CdPb2S3 (space group P3m1, no. 156) was studied in DD-r2SCANH with spin-orbit coupling, where its calculated energy gap equals 1.29 eV.
Ni5Sb4O15 (space group P3c1) was studied in HSE06, where its calculated energy gap equals 2.15 eV.
Ta17Lu5Pb2O54 (space group P1, no. 1) was studied in r2SCANh, where its calculated energy gap equals 2.30 eV.
NaSrBF4SO4 (space group Pmmn, no. 59) was studied in HSE06, where its calculated energy gap equals 7.14 eV.
Within r2SCAN, Tl4V2O7 (space group P-3m1) is found to have a calculated energy gap of 2.68 eV.
VAuO4 (space group C2/c, no. 15) was studied in HSE06, where its calculated energy gap equals 3.09 eV.
Within G0W0 with spin-orbit coupling, Au2TeBr6 (space group R-3) is found to have a calculated energy gap of 2.20 eV.
Within HSEsol, SnCd7Mg16Se8S16 (space group P1, no. 1) is found to have a calculated energy gap of 2.16 eV.
GeAs2Te4 (space group Pmn2_1, no. 31) was studied in rev-vdW-DF2 (remark: without spin-orbit coupling), where its calculated energy gap equals 0.00 eV.
As2Te3 (space group P2_1/c, no. 14) was studied in DD-RSH-CAM with spin-orbit coupling, where its calculated energy gap equals 0.99 eV. When As2Te3 (P21/c) is measured, the band gap is 1.0 eV.
Zr3HfC4 (space group Pm-3m, no. 221) was studied in r2SCAN, where its calculated energy gap equals 0.00 eV.
H6Si2C2O3 (space group P321, no. 150) was studied in HSE06, where its calculated energy gap equals 6.70 eV.
Within r2SCAN+rVV10, OsTeSe (space group P2_13, no. 198) is found to have a calculated energy gap of 0.15 eV.
Within PBE0, Ba10O26P6 (space group P-1, no. 2) is found to have a calculated energy gap of 5.23 eV.
Sn4Zr3HfO12 (space group Pc, no. 7) was studied in r2SCAN, where its calculated energy gap equals 1.62 eV.
Within DD-r2SCANH with spin-orbit coupling, GaNaO2 (space group R-3m, no. 166) is found to have a calculated energy gap of 6.79 eV.
Ga2Sc4YSrSi2S2 (space group Pmmn, no. 59) was studied in r2SCAN, where its calculated energy gap equals 0.00 eV.
Co14Y21RbSi14Cl14 (space group P-3, no. 147) was studied in r2SCAN+rVV10, where its calculated energy gap equals 0.00 eV.
CaMgSe2 (space group R-3m) was studied in HSE06, where its calculated energy gap equals 3.33 eV.
Within HSE06, RuCo2O6 (space group R-3, no. 148) is found to have a calculated energy gap of 2.19 eV.
Within HSE06, Na16Si7O24 (space group P1, no. 1) is found to have a calculated energy gap of 4.15 eV.
In5Rh4Li (space group P4/m, no. 83) was studied in HSE06, where its calculated energy gap equals 0.00 eV.
CaSnAs2 (space group I-42d) was studied in r2SCAN, where its calculated energy gap equals 1.23 eV.
hexagonal La2O2S was studied in HSE06, where its calculated energy gap equals 4.11 eV.